Calculated properties

| compound | space group | experiment | theory | remark | formation energy per atom [eV/atom] |
|---|---|---|---|---|---|
| Na2ThSnS4 | P2/m | - | PET-MAD-S 1.6 (machine-learned potential) | - | -1.6 |
| ordered Hf0.25Ti0.25Zr1.5Pd | I4mm, tetragonal | - | DFT-r2SCAN | - | -0.5 |
| SrV2O6 | C2/m | - | RPA@r²SCAN | - | -2.6 |
| ordered K0.5Na0.5AlSi | P4mm, tetragonal | - | DFT-r2SCAN | - | -0.1 |
| AlMg2Li3Y3La3 | Imm2, orthorhombic | - | DFT-PBEsol | - | 0.0 |
| Al7CdLa2 | P4mm, tetragonal | - | r²SCAN+rVV10 | - | -0.4 |
| LaBr2Cl | Cmcm, orthorhombic | - | DFT-PBEsol | - | -2.3 |
| In2CaGe2 | P-3m1, trigonal | - | DFT-PBEsol | - | -0.3 |
| W2SiP | P4mm, tetragonal | - | DFT-PBEsol | - | -0.4 |
| Pt2Nb2Sr | I4/mmm, tetragonal | - | DFT-PBEsol | - | -0.3 |
| D03 LaMg3 | - | formation enthalpy -53.6 kJ/mol | DFT-HSE06 | doubtful: it includes the strain energy of another functional's geometry | -0.2 |
| PtSnZrTe6 | Cm, monoclinic | - | rVV10 | - | -0.4 |
| WMoAl2 | Pm | - | DFT-r2SCAN | - | -0.1 |
| Pb3Sn2ZnTe6 | C2/m | - | DFT-r2SCAN | - | -0.4 |
| CaRbCsBrI3 | Imm2, orthorhombic | - | DFT-HSE06 | - | -1.9 |
| CsK2Nb3O9 | P3m1 | - | DFT (LDA) | doubtful: it includes the strain energy of another functional's geometry | -2.8 |
| Y2Hf2Ru3Ir | I4mm | - | DFT-PBEsol | - | -0.6 |
| NbHf3CN2 | I4mm, tetragonal | - | MACE-MPA-0 (machine-learned potential) | - | -1.2 |
| ScSnSbTe4 | R3m | - | optPBE-vdW | - | -0.6 |
| CdGaPSe | R3m | - | DFT-r2SCAN | - | -0.5 |
| RuCoCaGe2 | I-4m2, tetragonal | - | SCAN | doubtful: it includes the strain energy of another functional's geometry | -0.5 |
| Sn2CdPbTe4 | C2/m, monoclinic | - | DFT-r2SCAN | - | -0.3 |
| ordered Hg0.75Zn0.25Se0.5Te0.5 | R3m, rhombohedral | - | DFT-PBEsol | - | -0.2 |
| In2Ni3W | P4/mmm, tetragonal | - | SCAN+rVV10 | - | 0.0 |